{"compound": "Sm5Pt2Sb", "space_group": "I4/mcm", "method": "DFT-r2SCAN", "ΔEf [eV per atom]": -1.07}
{"compound": "trigonal Nb2Ni5Si3P3S2", "space_group": "P3m1", "method": "DFT-r2SCAN", "ΔEf [eV per atom]": -0.68}
{"compound": "monoclinic LiCo2Ni6Ga9As2", "space_group": "P2/m", "method": "DFT-PBEsol", "ΔEf [eV per atom]": -0.37}
{"compound": "tetragonal Ta3Ru5B2", "space_group": "P4/mbm", "method": "DFT-r2SCAN", "ΔEf [eV per atom]": -0.58}